Crystal  Space group  Method  Remark  Bulk modulus B<sub>0</sub> [GPa]
Sc<sub>6</sub>InYN<sub>8</sub>  R3m, No. 160  PET-OMat-S+D3(BJ) (machine-learned potential)  -  194
CdZn<sub>3</sub>Se<sub>2</sub>Te<sub>2</sub>  P3m1, No. 156  PBEsol  -  52
AgCu<sub>2</sub>AsSe<sub>4</sub>  Pmn2<sub>1</sub>, No. 31  MACE-MPA-0 (machine-learned potential)  -  49
RbClF<sub>2</sub>  C2/m, No. 12  PBEsol  -  12
Pd5Sn  C2  PBEsol  doubtful: it relaxed to a cell whose proportions differ from the given one's by over 8%  188
WMoAgAl<sub>9</sub>  P312, No. 149  PBEsol  -  130
Ti3MoRu2  Cmmm  PBEsol  -  216
Li<sub>2</sub>ZnSi  F-43m, No. 216  PBEsol  -  61
SrAg<sub>4</sub>P<sub>2</sub>  R-3m, No. 166  PBEsol  -  78
Ca<sub>2</sub>Zn<sub>3</sub>CdSe<sub>4</sub>Te<sub>2</sub>  P1, No. 1  MACE-MPA-0+D3(BJ) (machine-learned potential)  -  42
Mg<sub>2</sub>Al<sub>2</sub>S<sub>2</sub>Se<sub>3</sub>  P-3m1, No. 164  PET-OMat-S+D3(BJ) (machine-learned potential)  -  41
Ba<sub>4</sub>Tl<sub>3</sub>InBi<sub>3</sub>As  Cm, No. 8  r2SCAN  -  29